Calculated properties

With r2SCAN shifted to the HSE06 gap + SOC, we obtain for monoclinic BeF6LuTl (space group P21/m) a RI (long-wavelength limit) of 1.65, an electronic dielectric constant of 2.73, a refractive index at a wavelength of 589 nm of 1.67, a birefringence Δn at long wavelengths of 0.017, a birefringence (λ = 589 nm) of 0.018 and a reciprocal dispersive power of 47. Calculations on LiInZrS4 (space group Imma) with r2SCAN shifted to the HSE06 gap yield a RI (long-wavelength limit) of 2.57, an electronic dielectric constant of 6.60, a refractive index at a wavelength of 589 nm of 2.93, a birefringence Δn at long wavelengths of 0.158, a birefringence (λ = 589 nm) of 0.387 and a photon energy hν at the 1 per micron onset of direct absorption of 2.21 eV. Calculations on monoclinic CuLaO3Rb (space group C2/m) with r2SCAN shifted to the HSE06 gap yield a RI (long-wavelength limit) of 2.11, an electronic dielectric constant of 4.44, a refractive index at a wavelength of 589 nm of 2.25, a birefringence Δn at long wavelengths of 0.619, a birefringence (λ = 589 nm) of 0.898 and a photon energy hν at the 1 per micron onset of direct absorption of 3.39 eV. With r2SCAN+rVV10 shifted to the HSE06 gap, we obtain for monoclinic Ca2LaNaSe4 (space group P2/m) a RI (long-wavelength limit) of 2.33, an electronic dielectric constant of 5.44, a refractive index at a wavelength of 589 nm of 2.48, a birefringence Δn at long wavelengths of 0.074, a birefringence (λ = 589 nm) of 0.090 and a photon energy hν at the 1 per micron onset of direct absorption of 3.14 eV.